DFT results

r2SCAN meta-GGA run on Si2CN4 [Aea2], Ag_Si defect (remark: this charge state isn't settled) finished: Bader charge of the Ag atom (defect charge -1) = 0.95 e